## (0001)-oriented AgSr surface in P6_3/mmc, hexagonal
r²SCAN+rVV10 results
surface energy σ: 0.3 J m⁻²

## (11-21)-oriented CoGaZr surface in P-62m, hexagonal
r²SCAN results
surface energy σ: 1.9 J m⁻²

## Nd2CuIn3 in P3m1, (10-13) surface
r²SCAN results
surface energy σ: 1.1 J m⁻²

## (111)-oriented pyrochlore neodymium ruthenate surface
r²SCAN results
remark: may be polar
surface energy σ: 1.1 J m⁻²